DFT results

| formula | system | functional | remark | result |
|---|---|---|---|---|
| (110)-oriented silicon in which every top surface atom carries one H atom | etch step (*Si)SiF3 + HCl(g) → *SiH + SiClF3(g) (HCl breaking the last Si-Si back bond; once the site has reacted with 2 HF), simulation cell of 1.25 nm² | HSE06-D3(BJ)//r2SCAN+rVV10 | its k-points omit Γ, so the gap may be too wide; may include the relief of strain in an etched pit | calculated E_LUMO − E_HOMO of the reacted thin slab (surface states counted, any gas product removed) 2.55 eV; top of the slab's occupied states relative to vacuum at the end of the step, with any evolved gas removed -5.59 eV; vacuum-referenced energy of the slab's lowest unoccupied state after reaction and desorption of any volatile product -3.03 eV |
| β-phase Si3N4(10-10) at coverages of 4.5 NH2 nm⁻² and 4.5 NH nm⁻² | reaction N-H* + WF6 → N-WF5* + HF (first ligand exchange), in-plane supercell area of 1.32 nm² | r2SCAN+rVV10 | - | calculated pre-reaction bandgap of the thin slab with surface states included 4.13 eV |
| α-cristobalite SiO2(101) with 4.9 single silanols per nm² | reaction O-SiHCl2* + H2 → O-SiH2Cl* + HCl (co-reactant's ligand exchange; following O-H* + SiHCl3 → O-SiHCl2* + HCl; the grafted Si is bonded to one O of the surface), 1.63 nm² cell | HSE06-D3(BJ)//r2SCAN+rVV10 | - | calculated pre-reaction bandgap of the thin slab with surface states included 7.79 eV; energy of the slab's highest occupied state with respect to vacuum prior to reaction -9.01 eV; E_LUMO of the slab vs. vacuum (before the step) -1.22 eV; calculated band gap of the thin slab at the transition state (surface states included) 6.31 eV; calculated thin-slab band gap with surface states for the product surface after any gaseous product has desorbed 7.12 eV; top of the slab's occupied states referenced to vacuum after the step once any gaseous product has left -8.41 eV |
| hydroxylated m-HfO2(-111) slab carrying 2.3 terminal OH and 2.3 bridging OH groups per square nanometre | reaction O-H* + SiBr4 → O-SiBr3* + HBr (first ligand exchange), in-plane supercell area of 1.31 nm² | r2SCAN+rVV10 | - | calculated pre-reaction bandgap of the thin slab with surface states included 4.84 eV; calculated band gap of the thin slab at the transition state (surface states included) 3.74 eV |